Calculated properties

wurtzite-type GaN, (0001) epitaxial film, in-plane biaxial strain -3% | r²SCAN+rVV10 | density: 6.440 g/cm³ | effective polar phonon frequency (perpendicular to c): 598 cm-1 | effective polar phonon frequency (along c): 570 cm-1
the reactant complex of the gas-phase addition MoOCl4 + H2O → Mo(OH)2Cl4, singlet | ωB97X-D3(BJ) | H-O distance (bond that the reaction breaks): 0.97 Å | H-O Mayer bond order (bond that the reaction breaks): 0.96 | Mo-O distance (bond that the reaction forms): 2.44 Å | Mo-O Mayer bond order (bond that the reaction forms): 0.29 | H-O distance (bond that the reaction forms): 4.49 Å | H-O Mayer bond order (bond that the reaction forms): 0.00
an isolated pair of neutral Na and Cu atoms, lowest electronic state found, relative to the separate atoms | scalar-relativistic PBE0 (remark: not checked against measurements) | interaction energy (0.15 Å apart): 10722.2 eV | interaction energy (0.2 Å apart): 6120.1 eV | interaction energy (0.25 Å apart): 3893.1 eV | interaction energy (0.3 Å apart): 2576.3 eV | interaction energy (0.35 Å apart): 1729.4 eV | interaction energy (0.4 Å apart): 1196.6 eV
Be-alloyed rock-salt MgO containing 6 Be in place of Mg per 16 formula units, lowest-energy configuration found, zero stress, space group P1, pseudocubic axes a ≤ b ≤ c, single-domain response at 0 K and constant strain | r²SCAN+rVV10 with PBEsol's Born charges and ε∞ (remark: not checked against measurements; the rock-salt cell is probably only metastable; the rock-salt cell is far from its ideal form; r2SCAN+rVV10 misses the rise in permittivity seen in real (Be,Mg)O films) | permittivity between fields of ±1 MV/cm (along c): 17.9 | polarization induced by 1 MV/cm (along c, in the stiffer sense): 1.49 μC/cm² | energy density stored at 1 MV/cm (along c, in the stiffer sense): 0.75 J/cm³ | polarization induced by 1 MV/cm (along c, in the softer sense): 1.51 μC/cm² | energy density stored at 1 MV/cm (along c, in the softer sense): 0.74 J/cm³
cubic AlAs, Bi atom occupying an Al lattice site | r²SCAN with HSE06 band edges | highest stable charge: 2 e | lowest stable charge: 0.00 e
dissociation of adsorbed MoOCl₄ into adsorbed MoOCl₃ and Cl on C₂H₅-precovered Mo(110) (3.6 C₂H₅ per nm²), simulation cell of 1.12 nm² in the surface plane | harmonic transition-state theory on rev-vdW-DF2 (remark: this method missed its lab check on clean surfaces' barriers; the layer rearranges into a higher form than its reference, and a lower one may exist; may be too fast, as any rise to the separated fragments isn't counted) | log10 of the reaction probability per collision from the gas (300 °C, if the layer doesn't block it): 0.0
polar o-HfO₂ with 6.25% of the cations replaced by Al and 1.56% of the O sites left vacant as compensation, epitaxially strained to the (001) plane of the polar phase at -1% biaxial strain, in its own lowest-energy orientation, single Hf₃₀Al₂O₆₃ SQS | r2SCAN meta-GGA (remark: not checked against measurements) | energy relative to the polar Pca21 film: 0.0 meV per formula unit
amorphous Al₂O₃ with 7.2 OH/nm², MoOF4 adsorbed on a full inhibitor layer of aniline (bound by aniline + OH* → C6H6N* + H2O; 4.5 per nm²), 1.11 nm² periodic slab, gas held at 10 Pa | transition-state theory on rev-vdW-DF2//r²SCAN+rVV10 (remark: not checked against measurements; one patch of a glass that a learned potential made; the slab has a lower form; with estimated vibrations) | log10 of the equilibrium fractional coverage by the intact molecule, ignoring reactions (400 °C): -9.9
amorphous HfO₂ with 6.7 OH/nm², reaction [C5H13O2Si]* + Ru(EtCp)2 → EtCp* + [C5H13O2Si]Ru(EtCp)* (Ru(EtCp)2 = bis(ethylcyclopentadienyl)ruthenium) at a full inhibitor layer of trimethoxy(propyl)silane (bound by Si(nPr)(OMe)3 + H* → SiC5H13O2* + CH4O; 2.5 per nm²), 1.19 nm² periodic slab, gas held at 10 Pa | transition-state theory on r²SCAN+rVV10 (remark: not checked against measurements; from a constrained structure, not a true saddle; one patch of a glass that a learned potential made; the final products' energy is unknown; with estimated vibrations) | log10 of the net rate per site in s⁻¹, ignoring competing reactions (150 °C): -51.4 | log10 of the net rate per site in s⁻¹, ignoring competing reactions (250 °C): -41.9 | log10 of the net rate per site in s⁻¹, ignoring competing reactions (350 °C): -35.5
nitrogen substituting for oxygen in amorphous indium gallium zinc oxide (In:Ga:Zn = 2:1:3), n-type limit (EF at the CBM), chemical potentials set by ½N₂ and ½O₂, original first shell of the O site: Ga at 1.78 Å, Zn at 1.88 and 1.97 Å | HSE06 (relaxed in HSE06) (remark: a learned potential made the glass; not checked against measurements, and a related check on crystals missed; one site in one model) | formation energy (charge +1): 4.93 eV | formation energy (charge 0): 4.40 eV | formation energy (charge -1): 4.19 eV
Si (space group Fd3̄m), C substituting for Si at an undissociated screw dislocation, Burgers vector 1/2⟨110⟩, line along ⟨110⟩, core structure: glide set, reconstructed with a double period, one defect per 15.4 Å of line | HSE06 on r²SCAN geometries (remark: the same calculation in r2SCAN missed its lab check) | binding energy to the dislocation (positive if they attract, charge 0): 0.29 eV
alpha-TeO₂, N atom occupying an O lattice site | HSE06 hybrid DFT (remark: this charge state isn't settled) | distance from the N atom to its nearest neighbour, O (charge +5): 1.22 Å | displacement of the N atom from the lattice site (charge +5): 2.30 Å | distance from the N atom to its nearest neighbour, O (charge +2): 1.30 Å | displacement of the N atom from the lattice site (charge +2): 0.35 Å | distance from the N atom to its nearest neighbour, Te (charge -1): 1.90 Å | displacement of the N atom from the lattice site (charge -1): 0.24 Å
low quartz (SiO₂), B–Ge defect pair (B_Si–Ge_Si), charge 0, spin 1/2, about C1 symmetry, nucleus: O with 1 Ge at 1.77 Å, with the most spin | r²SCAN on HSE06 geometries (remark: in a test radical the isotropic part was over 25% off the all-electron value) | isotropic ¹⁷O hyperfine coupling a: -93.1 MHz | axial ¹⁷O hyperfine coupling b (A∥ = a + 2b): -135 MHz
amorphous indium gallium zinc oxide with an atomic ratio of In:Ga:Zn = 2:1:1, O atom (bonded to 1 In, 1 Ga and 1 Zn; 2.82 Å from the defect) at interstitial H (charge +1; as a hydroxyl; nearest metals Zn at 2.2 Å, Ga at 2.4 Å, Zn at 2.4 Å, In at 2.6 Å and In at 2.8 Å) | r2SCAN meta-GGA (remark: not checked against measurements; a learned potential made the glass; without the cell's charged background, about 0.2 eV higher per unit of positive charge; with the core hole its sign may differ) | initial-state O 1s binding-energy shift (relative to its element's mean in the defect-free film): -0.58 eV | initial-state O 1s binding-energy shift (relative to the same atom without the defect): 0.04 eV
ZrO₂ in the polar orthorhombic Pca2_1 structure with Ga replacing 3.12% and Sc replacing 3.12% of the cations, charge-balanced by vacancies on 1.56% of the O sites, zero stress, one Zr₃₀GaScO₆₃ special quasirandom structure (SQS) | r²SCAN+rVV10 | mean static permittivity (at fixed strain): 25.7 | static permittivity along the long axis a (at fixed strain): 21.5 | static permittivity along b (at fixed strain): 26.3 | static permittivity along the polar axis c (at fixed strain): 29.4
Rh₄LuB₄ (space group P4₂/nmc), relaxed using the r2SCAN functional | r²SCAN + Boltzmann transport with a constant mean free path (remark: not checked against measurements) | transverse orbital magnetoresistance Δρ/ρ (averaged over three axes, with field times mean free path at 100 T nm): 1.8 % | transverse orbital magnetoresistance Δρ/ρ (averaged over three axes, with field times mean free path at 1000 T nm): 37 % | longitudinal orbital magnetoresistance Δρ/ρ (averaged over three axes, with field times mean free path at 100 T nm): 0.92 % | longitudinal orbital magnetoresistance Δρ/ρ (averaged over three axes, with field times mean free path at 1000 T nm): 18 %
aqueous reaction HF + [BF2(OH)(OSiH3)]⁻ → [BF3(OH)]⁻ + SiH3(OH), 1 M in pure H2O, no dissociation, no explicit solvent waters | ωB97M-V/SMD//B3LYP-D4 (remark: ωB97M-V favors borates' fluorination far too much, to judge by measurements; the continuum hydrates HF too weakly; continuum solvation is poor at so high a charge) | Gibbs energy of reaction at 25 °C: -45.3 kJ/mol | electronic energy of reaction: -40.0 kJ/mol
amorphous indium gallium zinc oxide with an atomic ratio of In:Ga:Zn = 1:3:2, O atom (bonded to 2 Ga and 1 Zn; 2.87 Å from the defect) at interstitial H (charge +1; as a hydroxyl; nearest metals Ga at 2.5 Å, Zn at 2.6 Å, Zn at 2.6 Å, Zn at 2.7 Å and Zn at 2.7 Å) | r2SCAN meta-GGA (remark: not checked against measurements; a learned potential made the glass; without the cell's charged background, about 0.2 eV higher per unit of positive charge; with the core hole its sign may differ) | initial-state O 1s binding-energy shift (relative to its element's mean in the defect-free film): 0.07 eV | initial-state O 1s binding-energy shift (relative to the same atom without the defect): 0.02 eV
gas-phase reaction ZnMe(NiPr2) → ZnHMe + iPrN=CMe2 | CCSD(T)//PBE0-D3(BJ) (remark: not checked against measurements) | activation enthalpy at 298 K (one step): 160.7 kJ/mol
oxidative attack of H₂O₂ on the In–P bond of the InCl₂(H₂O)–PH₂ cluster model of InP in water, 3 additional explicit water molecules, 1 M etchant, stepwise oxidation, alternative to the lowest pathway found | ωB97M-V/SMD//B3LYP-D4 (remark: this method missed its lab check; probably too high, as this functional overestimates saddles with a long O-O bond; the metal has fewer neighbors than in many solids, so may react far more easily than its film; the metal may hold too few waters; ωB97M-V's barriers on metals are below measured ones) | Gibbs energy barrier at 25 °C (largest rise from the reactants or any minimum reached first): 117.5 kJ/mol
N on O's site in amorphous In-Ga-Zn oxide (In:Ga:Zn = 3:1:2), at an O site originally bonded to Zn at 1.93 Å, In at 2.17 Å, Zn at 2.22 Å, In at 2.26 Å | HSE06 (relaxed in HSE06) (remark: a learned potential made the glass; not checked against measurements, and a related check on crystals missed; one site in one model) | effective correlation energy U: 0.08 eV
aqueous half-reaction [Cu(NCS)(H2O)5]⁺ + e⁻ ⇌ [Cu(NCS)(H2O)3] + 2 H2O, ligand, in any protonation state: thiocyanate | ωB97M-V/C-PCM//B3LYP-D4 with no outer waters and a literature proton hydration energy (remark: the same calculation in ωB97M-V/SMD missed its lab check) | standard reduction potential vs SHE: 0.87 V
wurtzite AlN (space group P63mc), Ta on Al's site, neutral, 2 unpaired electrons, 1e20 defects/cm³, averaged over directions | r²SCAN + T-matrix and Boltzmann transport (remark: this method missed its lab check; leaves out scattering by the defect's spin or reorientation) | lattice thermal conductivity at 300 K (with only the defect's mass change): 122 W/(m K) | lattice thermal conductivity at 300 K (with only the defect's force-constant change): 197 W/(m K)
WSi₂ (space group I4/mmm), free-standing (101) slab, 1.19 nm thick,, slab of 12 atomic layers cleaved to leave Si 0.99 Å above the underlying W plane on each face | PBEsol on rescaled r²SCAN geometries (remark: not checked against measurements) | excess energy over the bulk crystal (0 K): 0.344 eV/atom | excess energy per nominal surface area (0 K): 2.44 J/m²